Calculated properties

Crystal, Symmetry, Theory, Remark, Energy of mixing from Ag and Pd in the Fm-3m structure [meV/atom]
L10 AgPd, P4/mmm, r²SCAN, doubtful: it includes the strain energy of another functional's geometry, -63.48